DFT results

formula  symmetry  case  method  remark  isotropic ¹⁷⁷Hf hyperfine coupling a [MHz]  axial ¹⁷⁷Hf hyperfine coupling b (A∥ = a + 2b) [MHz]
monoclinic HfO₂  P2₁/c, monoclinic  hydrogen–nitrogen complex (Hᵢ–Nᵢ), charge -1, spin 1/2, about C1 symmetry, nucleus: Hf with 7 O at 2.05 to 2.36 Å and 1 N at 2.32 Å, 2.32 Å from the atom with the most spin  r2SCAN on HSE06 geometries  this charge is never the stable one; the isotropic part lacks core polarization  34.8  4.53